Calculated properties

When HfTiPd₂Cd₂Zn₂ (Pmm2) (2 + 2 superlattice) is calculated with DFT-PBEsol, the mean distance from Hf to its 12 nearest neighbours is 2.914 Å.